First-principles data

1. GaAg2SrGe (Imm2, No. 44): r2SCAN average interband ε₂ between 800 and 2500 nm 16
2. Y8Si3Te3Se (R-3m, No. 166): r²SCAN+rVV10 average interband ε₂ between 800 and 2500 nm 14